First-principles data

Compound  Space group  Theory  Result
PbGe2S3  Ama2  vdW-DF3-opt2  calculated E_gap 0.71 eV
Sr2ClF3  P-3m1  r2SCAN  density ρ 4.24 g/cm^3; formation energy with respect to competing phases 63 meV per atom; cohesive energy 5.12 eV atom⁻¹